First-principles data

Compound  Case  Functional  Remark  Initial-state Zn 1s core-level shift (CLS) from the mean Zn binding energy in the defect-free film [eV]  Change in the atom's initial-state Zn 1s binding energy on introducing the defect [eV]
amorphous InGaZnO4 of low density (5.24 g/cm³)  Zn atom (bonded to 5 O; 3.41 Å from the defect) at an O vacancy (charge +2; the missing O was bonded to 1 In, 1 Ga and 2 Zn; nearest metals In at 2.3 Å, Zn at 2.4 Å, Zn at 2.5 Å, Ga at 2.8 Å and Zn at 3.4 Å)  DFT-r2SCAN  not checked against measurements; a learned potential made the glass; without the cell's charged background, about 0.2 eV higher per unit of positive charge; with the core hole its sign may differ  0.37  0.42